DFT results

SevenNet-0+D3(BJ) (machine-learned potential) gives InAl2As3 (Imm2) a mean atomic volume of 24.5 A^3/atom.